Simulation summary

Co2O3 (Pbcn) was studied in DFT-r2SCAN, where its magnetic moment per atom equals 0.00 Bohr magnetons per atom.